Simulation summary

According to Boltzmann transport with scattering in proportion to the density of states (r2SCAN's bands fitted to HSE06's, with spin-orbit coupling), K3SbTe3 (space group P213) (temperature: 600, bands: hse06, doping: 21) has a Seebeck coefficient with 10²¹ electrons per cm³ at 600 K, with scattering in proportion to the density of states of -238 μV/K and a Seebeck coefficient with 10²¹ holes per cm³ at 600 K, with scattering in proportion to the density of states of 119 μV/K.
According to Boltzmann transport with scattering in proportion to the density of states (r2SCAN's bands fitted to HSE06's, with spin-orbit coupling), PbBa3Te4 (space group Pmmm) (temperature: 600, bands: hse06, doping: 21) has a Seebeck coefficient with 10²¹ electrons per cm³ at 600 K, with scattering in proportion to the density of states of -42 μV/K and a Seebeck coefficient with 10²¹ holes per cm³ at 600 K, with scattering in proportion to the density of states of 47 μV/K.